When a K dopant on a Si site in orthorhombic titanium monosilicide [Pnma] is calculated with RPBE on r²SCAN geometries (remark: not checked against measurements), the solution energy (against bulk K and bulk Si) is 6.89 eV.
When the reaction GeH4(g) + NH2* → NH(GeH3)* + H2(g) (exchange with a surface group; the two bonds swap partners) at a surface Ga atom on GaN(0001) with H background coverage around the reaction site (H on three top atoms in four, a neighbouring Ga bears H, 1.05 nm² cell) is calculated with r²SCAN+rVV10 (remark: the surface rearranged as it relaxed), the length of the new Ge-N bond in the product is 1.81 Å.
We ran harmonic transition-state theory on rev-vdW-DF2 on the reaction Al(CH3CH(CH2)CH3)(dmap)* → Al(dmap)* + CH3CH(CH2)CH3* on Al-terminated Ni2Al3(10-11) (dmap: 1-dimethylamino-2-propoxide) (remark: this method missed its lab check on barriers) and found that its log10 of the forward rate constant in s⁻¹ (200 °C) is 1.9, its log10 of the forward rate constant in s⁻¹ (300 °C) is 3.8, its log10 of the forward rate constant in s⁻¹ (400 °C) is 5.1 and its log10 of the backward rate constant in s⁻¹ (300 °C, per site at unit coverages) is 2.8.
When Zn solute in hexagonal vanadium mononitride [P$\bar{6}$m2] (rich limits set by the pure elements or spontaneous vacancies, ignoring other compounds) is calculated with RPBE on r²SCAN geometries (remark: the same calculation in r2SCAN missed its lab check; a structure wasn't relaxed in its final electronic state; this route is in doubt), the equilibrium activation energy of diffusion by V vacancies, from its most stable site (V-rich) is 6.03 eV, the equilibrium activation energy of diffusion by N vacancies, from its most stable site (V-rich) is 5.22 eV, the equilibrium activation energy of diffusion by V vacancies, from its most stable site (N-rich) is 4.08 eV and the equilibrium activation energy of diffusion by N vacancies, from its most stable site (N-rich) is 11.06 eV.
When Si$_{3}$H$_{8}$* → SiH$_{3}$SiH$_{2}$* + SiH$_{3}$* on the (100) face of CoSi, Co/Si-terminated, with 1.9 Cp nm⁻² preadsorbed (1.56 nm² cell) is calculated with RPBE//rev-vdW-DF2 (remark: an adsorbate has partly split; an adsorbed state may be short-lived; it may split as it lands), the activation barrier from the adsorbed reactant is 0.33 eV.
When O-deficient site (V_O) with added H close to the a-La$_{2}$O$_{3}$/a-SiO$_{2}$ interface (3.1 Å into the amorphous La2O3 from interface 1) is calculated with HISS (remark: one site in one model; the passivant doesn't stay bonded at the defect; includes a wider rearrangement of the stack; the same calculation in HSE06 missed its lab check), the transition level above valence band of amorphous La2O3 (+3/+1) is 3.52 eV.
We ran r2SCAN on interstitial Ag at the Frank partial of interstitial type in Si [Fd-3m] (Burgers vector 1/3⟨111⟩, line along ⟨110⟩, fault plane (111), core structure: 5/7 ring, with every atom fourfold, one defect per 15.4 Å of line) and found that its distance from Ag to its nearest atom (in the bulk, charge +1) is 2.50 Å and its Löwdin charge of Ag (in the bulk, charge +1) is 0.88 e.
We ran RPBE on r²SCAN geometries on dissolved Au in W2C [P-31m] (rich limits set by the pure elements or spontaneous vacancies, ignoring other compounds) (remark: not checked against measurements) and found that its equilibrium activation energy of diffusion as an interstitial, from its most stable site (W-rich) is 4.80 eV and its equilibrium activation energy of diffusion as an interstitial, from its most stable site (C-rich) is 4.85 eV.
We ran optB88-vdW//rev-vdW-DF2 on the transfer of one hydrogen atom from HCHO* to the surface, leaving HCO*, on Rh(111) initially covered with 1.9 Cp rings/nm² (1.57 nm² cell) (remark: the same calculation in rev-vdW-DF2 missed its lab check on clean surfaces' barriers; any barrier to entering the layer is left out) and found that its energy of the transition state relative to the gas-phase reactant is -0.96 eV.
We ran r²SCAN with a full core hole on an O atom (neighbours Zn at 1.95 Å (which has 4 O), Zn at 1.96 Å (4 O), Ga at 1.98 Å (5 O), Zn at 2.09 Å (5 O)) in amorphous mixed oxide of indium, gallium and zinc in the atomic proportions 2:1:3 (defect-free, quenched sample 7, 1 eV broadening, energy scale calibrated to ZnO's measured peak) (remark: not checked against measurements; a learned potential made the glass) and found that its peak cross-section of the O K-edge absorption (1st of 6 peaks) is 0.84 Mb, its peak cross-section of the O K-edge absorption (2nd of 6 peaks) is 0.77 Mb, its peak cross-section of the O K-edge absorption (3rd of 6 peaks) is 0.79 Mb, its peak cross-section of the O K-edge absorption (4th of 6 peaks) is 0.76 Mb, its peak cross-section of the O K-edge absorption (5th of 6 peaks) is 0.68 Mb and its peak cross-section of the O K-edge absorption (6th of 6 peaks) is 0.61 Mb.
When aqueous [Fe(C7H6N2)(H2O)5]³⁺ (octahedral, sextet, ligand bound by 1 ring N, protonated at ring N; ligand, in any protonation state: benzimidazole) is calculated with B3LYP-D4/C-PCM with no outer waters, the highest harmonic wavenumber is 3808 cm-1.
When Hf on Mg's site in MgO [Fm-3m] (charge +1, 1 unpaired electron, no free-carrier scattering, 1e20 defects/cm³) is calculated with r²SCAN + T-matrix and Boltzmann transport (remark: this method missed its lab check on dopants that give free carriers; leaves out scattering by the defect's spin or reorientation), the lattice thermal conductivity at 300 K (with only the defect's mass change) is 42.0 W/(m K).
We ran r²SCAN+rVV10 + harmonic transition-state theory on rescaled r²SCAN geometries and vibrations on N interstitial migration in cubic tantalum metal [Im$\bar{3}$m] (under 1 bar each of NH3 and H2, as if the solution stayed dilute and no compound formed) (remark: the same calculation in r2SCAN missed its lab check on diffusivities; beyond the dilute limit, so only a formal value) and found that its log10 of the permeability in atoms/(m s) (100 °C) is 35.6, its log10 of the permeability in atoms/(m s) (400 °C) is 30.3 and its log10 of the permeability in atoms/(m s) (800 °C) is 28.1.
We ran TASK on r²SCAN geometries on SiGe (space group F-43m) doped with O to 1.5×10²¹ cm⁻³ (6.25% substitution of Ge) (ordered alloy, periodic array of neutral dopants, at the undoped r2SCAN lattice, site symmetry mm2, no spin-orbit coupling) (remark: not checked against measurements; the host is distorted throughout the cell; its carriers are neither clearly free nor bound; the valence band edge is ill-defined) and found that its calculated mean energy of the impurity band in the gap (above the valence band edge) is 0.62 eV, its calculated bottom of the impurity band in the gap (above the valence band edge) is 0.33 eV, its calculated top of the impurity band in the gap (above the valence band edge) is 1.08 eV, its filling of the impurity band in the gap is 0.0 %, its share on O of the impurity band in the gap is 2 % and its share on O's neighbors of the impurity band in the gap is 42 %.
When the reaction MoCp2Cl2* → Mo(cyclo[CCHCHCHCH])CpCl2* + H* on Mo(110) precovered with 1.7 (Cp) per nm² (1.75 nm² cell) is calculated with harmonic transition-state theory on r²SCAN+rVV10//rev-vdW-DF2 (remark: the same calculation in rev-vdW-DF2 missed its lab check on clean surfaces' barriers; the barrier may be too low, as DFT didn't follow the whole path; any barrier to entering the layer is left out; may be too fast, as any rise to the separated fragments isn't counted), the log10 of the reaction probability per collision from the gas (300 °C, if the layer doesn't block it) is 0.0.
We ran HSE06 on a P vacancy defect neighboring a Cd dopant on a Ga site in zinc-blende gallium(III) phosphide [F$\bar{4}$3m] (charge +1, spin 1/2, about Cs symmetry, nucleus: P with 4 Ga at 2.36 to 2.37 Å, 5.8 Å from the atom with the most spin, mean of 2 alike) (remark: this charge is never the stable one) and found that its net spin on the atom (in its Voronoi cell) is 0.005 electrons, its net s spin on the atom (in its PAW sphere) is 0.001 electrons and its net p spin on the atom (in its PAW sphere) is 0.002 electrons.
We ran r²SCAN-D4//ωB97X-D3(BJ) on the gas-phase silylation Hf(N(CH3)2)4 + Si2H6 → Hf(N(CH3)2)3(SiH3) + SiH3N(CH3)2 (remark: not checked against measurements) and found that its activation enthalpy at 298 K (from separated reactants, singlet path) is 47.3 kJ/mol.
We ran HSE06 on r²SCAN geometries on a Ga atom (bonded to 4 O; 2.33 Å from the defect) at interstitial H (charge +1; as a hydroxyl; nearest metals Ga at 2.3 Å, Zn at 2.3 Å, Ga at 2.7 Å, Ga at 3.0 Å and Ga at 3.6 Å) in amorphous GaZnO_x (Ga/Zn = 5/1) (remark: such values missed their lab check; a learned potential made the glass) and found that its quadrupole coupling C_Q of ⁷¹Ga is 12.2 MHz.
We ran HSE06 on a Zn dopant on a Ga site neighboring an Al dopant on a Ga site in monoclinic gallia (charge 0, spin 1/2, on the Ga site with 4 O at a mean 1.84 Å and the Ga site with 6 O at a mean 2.00 Å, about C1 symmetry, nucleus: Al with 6 O at 1.87 to 1.99 Å, part of the defect, 1.96 Å from the atom with the most spin) (remark: the isotropic part lacks core polarization) and found that its principal ²⁷Al hyperfine value (smallest in size) is -14.7 MHz, its principal ²⁷Al hyperfine value (middle in size) is -17.7 MHz and its principal ²⁷Al hyperfine value (largest in size) is -17.8 MHz.
We ran PBEsol ΔSCF on r²SCAN+rVV10 geometries on a C atom (in C9H15Pt; bonded to H, 2 C and Pt; one of 3 alike) of the adsorbed product of the step Pt(MeCp)Me3 → C9H15Pt* + H* (Pt(MeCp)Me3 dissociates at a C-H bond of the ring's methyl) on Pt(111) slab with a p(2×2) array of O adatoms in threefold fcc positions (¼ monolayer) (coverage 0.94 per nm²) (remark: not checked against measurements; the program warned about the relaxation's electronic state; the product may have lower forms) and found that its core-level C 1s binding-energy shift (relative to C bonded to H, 2 C and Pt in gaseous Pt(MeCp)Me3, C-C 1.43 Å, C-Pt 2.33 Å, after adding the adsorbate-free surface's work function) is 0.08 eV.
We ran r²SCAN on r²SCAN+rVV10 geometries on a surface W atom (bonded to H and 10 W, and to 2 C of the adsorbate; 0.1 Å above the adsorbate-free surface's top heavy atom) beside intact adsorbed butanal on adsorbate-free W(110) (coverage 0.88 per nm²) and found that its Bader charge of W (ground state) is 0.22 e and its Bader charge of W (with the core hole, counting its charge) is -0.34 e.
We ran DD-PBE0 on HSE06 geometries on Pd on Si's site in zinc-blende SiGe [F-43m] (an ordered alloy, charge +1, spin 1/2, about C3v symmetry, nucleus: Ge with 4 Si at 2.40 Å, 3.86 Å from the atom with the most spin, mean of 3 alike) (remark: sensitive to the k-mesh) and found that its net spin on the atom (in its Voronoi cell) is 0.029 electrons.
We ran r²SCAN+rVV10 on Mn adatom on monolayer WS$_{2}$, biaxial tensile strain ε = 1.5%, single-adatom limit (remark: may depend on the cell and k-mesh; functionals disagree on its spin) and found that its distance to the nearest S atom (at its lowest site) is 2.51 Å, its height above the clean surface's outermost atom (at its lowest site) is 1.66 Å, its Bader charge (at its lowest site) is 0.72 e and its magnitude of its Hirshfeld spin moment (at its lowest site) is 5.26 μB.
When the gas-phase ion-pair formation e⁻ + TeH(OtBu) → TeH⁻ + OtBu⁺ (rearranged) + e⁻ is calculated with PBE0-D3(BJ)//ωB97X-D3(BJ) (remark: not checked against measurements), the thermochemical threshold energy at 0 K is 5.90 eV.
When the conversion of one adsorbed N$_{2}$H$_{4}$ to 2 adsorbed NH$_{2}$ species on the iridium (211) surface precovered by NH at an areal density of 9.1 per nm² (1.09 nm² cell) is calculated with harmonic transition-state theory on rev-vdW-DF2 (remark: this method missed its lab check on clean surfaces' barriers; the barrier may be too high, as the path starts above the reactants' lowest state; the saddle has no imaginary mode on a rigid slab; the layer rearranges into a higher form than its reference, and a lower one may exist; the barrier may be too low, as DFT didn't follow the whole path), the log10 of the forward rate constant in s⁻¹ (200 °C) is 3.0, the log10 of the forward rate constant in s⁻¹ (300 °C) is 4.7 and the log10 of the forward rate constant in s⁻¹ (400 °C) is 5.9.
We ran r²SCAN+rVV10 on a gain peak (mostly the antisymmetric C-H stretch of CH3 bonded to N) in the infrared difference spectrum (after less before, reacting groups only, field normal to the surface, 20 cm-1 line width) of the step O-SiMe3* + ZrCp(NMe2)3 → O-Zr(C5H5)(NMe2)2* + SiMe3(NMe2) (earlier: SiMe3(NMe2) binds at O-H and loses NMe2 as HNMe2) on Q³ α-cristobalite SiO$_{2}$(101) surface (4.9 SiOH nm⁻²) (1.6 nm² cell) (remark: not checked against measurements; the product may have lower forms) and found that its infrared intensity gained (per cell, as that of one line of the same height) is 45 km/mol.
We ran r2SCAN on the bound Ar–vacancy pair, with the vacancy on the Ir site, in cubic Ir-Al compound IrAl [Pm$\bar{3}$m] (Ar next to 8 Al and 6 Ir) (remark: not checked against measurements; the real crystal is probably full of vacancies, unlike this ideal one; the small cell strains the interstitial, raising its energy) and found that its binding energy of interstitial Ar to the vacancy (positive if they attract, without zero-point energy) is 6.96 eV and its binding energy of interstitial Ar to the vacancy (positive if they attract, with zero-point energy) is 6.99 eV.
We ran LAK on r²SCAN geometries on a Zn atom (bonded to 4 O; 2.95 Å from the defect) at an O vacancy with one H 2.9 Å away (charge -1; as H on metal; the missing O was bonded to 1 Ga and 3 Zn; the metals nearest to the vacant site are Zn at 1.7 Å, Ga at 1.7 Å, Zn at 1.7 Å, Zn at 2.6 Å and Zn at 2.9 Å) in amorphous mixed oxide of indium, gallium and zinc in the atomic proportions 1:3:6 (remark: such values missed their lab check; a learned potential made the glass; metals trap two of the electrons, and in HSE06 such forms are almost never as stable as charge +1) and found that its quadrupole coupling C_Q of ⁶⁷Zn is -15.3 MHz.
When N on O's site near the interface of amorphous Al2O3 on amorphous InGaZnO4 (2.6 Å into the amorphous Al2O3 from interface 2, at a site bonded to 2 Al, Fermi level at the VBM of amorphous InGaZnO4, against N2 molecules and O2 molecules) is calculated with HSE06 (remark: one site in one model; not converged with the cell's size; its depth differs with its charge; not checked against measurements), the formation energy (charge +3) is 1.43 eV and the formation energy (charge +2) is 1.95 eV.
We ran r2SCAN on interstitial H in non-crystalline In-W oxide of metal ratio In:W = 5:1 (Fermi level at the conduction band minimum, against ½H2) (remark: a learned potential made the glass; not checked against measurements; single trapped electrons weren't searched, and may be lower in hybrids) and found that its standard deviation over samples of the formation energy at the most stable site (charge +1) is 0.13 eV and its standard deviation over samples of the formation energy at the most stable site (charge -1, counting only the hydride at -1) is 0.09 eV.
When an I atom (bonded to Hf) of intact adsorbed HfI4 on bare (100)-oriented germanium surface with asymmetric dimers in a primitive (2×2) pattern (coverage 0.78 per nm²) is calculated with r²SCAN on r²SCAN+rVV10 geometries (remark: less sure, as electrons probably drifted into a level that the hole pulls down; a charge-transfer final state, so the main line may lie higher), the Bader charge of I (with the core hole, counting its charge) is 0.11 e and the adsorbate's gain of Bader electrons with the core hole (which overstates the charge transfer) is 0.45.
We ran HSE06 (partly with r²SCAN force constants) + T-matrix on O at a substitutional site in cubic carbon [Fd$\bar{3}$m] (charge -2) (remark: not checked against measurements; from a small supercell, whose images affect the defect strongly) and found that its lowest resonant phonon-scattering frequency (sharp or broad, from the scattering phase shifts) is 8.2 THz.